DFT results

At the RPBE level, sigma-5 (210)[001] symmetric tilt grain boundary in fcc Cu with Hf impurity (solute coverage of one atom per 0.86 nm²) (remark: the same calculation in r2SCAN missed its lab check) shows an E_seg,min (from a bulk Cu substitutional site, negative if bound) of -0.75 eV.